Ca2MgBeSb2H2 (space group P3m1, No. 156), 3:3 superlattice by PET-MAD-S 1.6 (machine-learned potential) => volume 20 Å³ per atom
MgZnC (space group P4/nmm, No. 129), 3:3 superlattice by HSE06 => volume 12 Å³ per atom
Ba2NiPtRu2Ge4 (space group P-4m2), 1 + 1 superlattice by r2SCAN => density of states within about 0.4 eV of the Fermi level 0.360 states/eV per atom
BSe (boron monoselenide), 2D sheet, two monolayers stacked with a 180° twist, selenium over hollow sites by r²SCAN+D3(BJ) => binding energy of the two layers 0.276 J/m²
FeCoPt2 (space group Pmm2, No. 25) by EAM (force field) => elastic Debye temperature 279.3 K
V2SnSb (space group Pmma), 2 + 2 superlattice by r2SCAN => formation energy -0.1 eV per atom
Gd2Ir3Rh3C2 (space group R-3m, No. 166), 1:1 superlattice by PBEsol+U+SOC => calculated band gap 0.0 eV
Mo2IrPt5 (space group Amm2, No. 38) by r2SCAN => volume 15 Å³ per atom